Formula, System, Method, Remark, Principal ⁶⁹Ga hyperfine value (smallest in size) [MHz], Principal ⁶⁹Ga hyperfine value (middle in size) [MHz], Principal ⁶⁹Ga hyperfine value (largest in size) [MHz]
GaN, "pair made of In replacing Ga and a N monovacancy, charge 0, spin 1/2, about Cs symmetry, nucleus: Ga with 3 N at 1.95 Å, with the most spin", hybrid DFT (HSE06), the isotropic part lacks core polarization, 1187, 1190, 1360
monoclinic Ga2O3, "pair made of S replacing O and a Ga monovacancy, charge 0, spin 1/2, on the Ga site with 4 O at a mean 1.84 Å and the O site with 3 Ga at a mean 1.87 Å, about C1 symmetry, nucleus: Ga with 6 O at 1.93 to 2.05 Å, 3.08 Å from the atom with the most spin", hybrid DFT (HSE06), "a lower, rearranged state exists; the isotropic part lacks core polarization", 34.7, 34.8, 41.6